At the derived from DFT (r2SCAN) level, AgMg₂GaTe₄ [I4̄2m] shows a r2SCAN mean-field band gap underlying one-shot GW of 1.78 eV. At the derived from DFT (r2SCAN) level, Cu2ZnSiS4 [Pc] shows a r2SCAN mean-field band gap underlying one-shot GW of 2.09 eV. According to derived from DFT (r2SCAN), Li2Cd3O4 [C2/m] has a r2SCAN mean-field band gap underlying one-shot GW of 0.78 eV. At the derived from DFT (r2SCAN) level, Li2S2O7 [Pnma] shows a r2SCAN mean-field band gap underlying one-shot GW of 6.57 eV. According to derived from DFT (r2SCAN), Zn₄BeS₅ [I4̄] has a r2SCAN mean-field band gap underlying one-shot GW of 3.29 eV. According to DFT (r2SCAN), ZnVAs2S6 [C2] (start: r²SCAN) has a r2SCAN mean-field band gap underlying one-shot GW of 0.74 eV. According to derived from DFT (r2SCAN), Cu₄P₃Se₄ [P1̄] has a r2SCAN mean-field band gap underlying one-shot GW of 1.07 eV. According to derived from DFT (r2SCAN), cubic aluminum arsenide has a r2SCAN mean-field band gap underlying one-shot GW of 1.82 eV. At the derived from DFT (r2SCAN) level, HgCd₇Te₈ [F4̄3m] shows a r2SCAN mean-field band gap underlying one-shot GW of 0.90 eV. At the derived from DFT (r2SCAN) level, Bi2S6O21 [P-1] shows a r2SCAN mean-field band gap underlying one-shot GW of 4.92 eV. At the derived from DFT (r2SCAN) level, Bi3ScO6 [Ia-3] (start: r²SCAN) shows a r2SCAN mean-field band gap underlying one-shot GW of 2.53 eV. According to derived from DFT (r2SCAN), Sb2(SO3)2(SO4) [C2/c] has a r2SCAN mean-field band gap underlying one-shot GW of 4.12 eV.